DFT results

* (101)-oriented alpha-cristobalite SiO2 with 4.9 Q3 Si-OH surface sites per nm², band of the Si-O stretch of OH bonded to Si (mixed with the bend of OH bonded to Si; motion of the slab's own bonds; 7 modes per cell) at the reacting site before the step O-SiMe3* + Al2Me6 → O-Al2Me5* + SiMe4 (earlier: SiMe3(NMe2) binds at O-H and loses NMe2 as HNMe2), 1.6 nm² supercell: PBEsol d_avg of the bonds involved in the stretching mode 1.641 Å